BaSrHf2O6 (P4/nbm) by LDA → CBM effective mass 0.54 mₑ
Cd4ZnO5 (I4/m) by PBE → cell volume per atom 13 A^3/atom
TaNbN2 (Pmm2) by PBEsol → density 11.77 g/cm³, average nearest-neighbor distance 2.209 Å
Mg2CdZn2O5 (R3m) by PBE → CBM effective mass 0.20 mₑ
c-BN, -3% uniaxial deformation along [111] by HSE06 → calculated band-gap energy 5.8 eV [observed: unstrained BN (cubic, F-43m): band gap 6.0 eV]
InGaAl2O6 (R3), +2.4% biaxial strain parallel to (0001) by PBE → lattice parameter a 5.174 Å, length of lattice vector c 13.52 Å, density 5.315 g/cm³, average nearest-neighbor distance 1.959 Å, minimum distance from Al to its nearest neighbors 1.910 Å, largest Al–ligand distance in the first coordination shell 2.042 Å
NaLiTaNbO6 (R3), +2% biaxial strain in the (10-10) plane, other dimensions held by PBE0@PBE → calculated minimum direct band gap 5.702 eV
BaFe2HfO6 (P4/mmm) by LDA (remark: doubtful) → net magnetic moment μ 0.4 μB per atom